HSE06@PBE predicts that cubic ZnTe (No. 216) (2 GPa) has a computed band gap of 2.13 eV. In experiments on ZnTe (zincblende, F-43m) at ambient pressure, the band gap is 2.3 eV.